First-principles data

4H-SiC / r2SCAN meta-GGA (remark: doubtful: it includes the strain energy of another functional's geometry) / relative energy E$_{rel}$ (reference: R3m structure) -522.3 meV atom⁻¹
Mn2Fe3PtNi4 [P4mm] / MACE-MPA-0 (machine-learned potential) (remark: without LO-TO splitting) / highest-frequency Γ mode without LO–TO splitting 240 cm^-1